Cr₄SeS₃ (I4/mmm) by r2SCAN+rVV10 => shear modulus 52 GPa, Young's modulus 132 GPa
TaNb₂Ni₉ (I4/mmm) by r2SCAN => shear modulus 99 GPa, Young's modulus 260 GPa
Pd9Zn9Si2 (I4mm) by r2SCAN => shear modulus 34 GPa, Young's modulus 95 GPa
KNa₃Ba₂O₄ (P2₁/m) by r2SCAN+rVV10 => shear modulus 29 GPa, Young's modulus 73 GPa